{"compound": "GeSiO4", "space_group": "C2", "system": "on the lattice of SnSiO4", "method": "LDA", "remark": "doubtful", "hole effective mass (harmonic mean over directions) [m0]": 3.038}
{"compound": "YBi2O4Cl", "space_group": "P4/mmm", "method": "PBE+U", "remark": "doubtful", "hole effective mass (harmonic mean over directions) [m0]": 1.034}
{"compound": "Ag₂Se", "space_group": "Pn-3m, No. 224", "method": "r²SCAN", "hole effective mass (harmonic mean over directions) [m0]": 0.793, "C11 [GPa]": 41.37, "C12 [GPa]": 42.03, "C44 [GPa]": -1.48, "expt.": "Ag2Se (P212121): hole mass = 0.54 m_e"}
{"compound": "Sc3InN4", "space_group": "Cmmm", "system": "-2% uniaxial strain along [001]", "method": "LDA", "hole effective mass (harmonic mean over directions) [m0]": 0.352}